Simulation summary

| compound | space group | case | theory | remark | result |
|---|---|---|---|---|---|
| Pt4Ni5 | I4/mmm | - | SevenNet-l3i5 (machine-learned potential) | - | atomic volume 13.1 A^3/atom |
| Al5Ga3Sb4As4 | Cm | - | WC | doubtful: it includes the strain energy of another functional's geometry | formation enthalpy -0.08 eV/atom |
| SrRbCl3 | P4/mbm | - | DFT (PBEsol) | - | atomic volume 32.9 A^3/atom |
| Pd5Pt2Fe2Mn | P4mm | - | PET-OMat-S (machine-learned potential) | - | formation enthalpy -0.11 eV/atom |
| Sn6N6TeS2 | P-31m | - | hybrid DFT (HSE06) | - | theoretical band gap 0.00 eV |
| ordered In0.3Ga0.3Al0.4P0.6As0.4 | Cm | - | PET-OMat-S (machine-learned potential) | - | atomic volume 23.5 A^3/atom |
| Na2AgAsS4 | I-4 | - | PET-MAD-S 1.6 (machine-learned potential) | - | wavenumber of the lowest-lying optical phonon at the Brillouin zone centre (negative if imaginary) 36.40 cm⁻¹ |
| ZrTaW2C4 | C2/m | - | MS2 | - | theoretical band gap 0.00 eV |
| MoN | Pnma | uniaxially strained by -2.4% along [001], zero transverse strain | AM05 | - | average DOS within approximately ±0.2 eV of the Fermi level 0.394 states/eV per atom |
| NaBiS2 | Cm | - | DFT (r2SCAN) | - | atomic volume 24.4 A^3/atom |
| SnZrMg2O6 | R3 | - | HLE17 | - | theoretical band gap 4.54 eV |
| SnY2ZnN4 | I-42m | - | r²SCANh | - | theoretical band gap 1.75 eV |
| Cs4AsI | R-3m | ordered P2/m structure with 50% unlike-atom pairs | PET-MAD-S 1.6 (machine-learned potential) | - | energy relative to the R-3m ordering -0.069 meV atom⁻¹ |
| Ga3Ti | Pm-3m | - | HSE03 | - | bulk modulus B_0 101 GPa |
| RuTi6TeSe | P-62m | - | MS-B86bl | doubtful: it includes the strain energy of another functional's geometry | energy relative to the P-6 ordering 2.178 meV atom⁻¹ |
| W3VS3Se5 | P3m1 | - | r²SCAN+D3(BJ) | - | magnetic moment 0.08 μB per atom |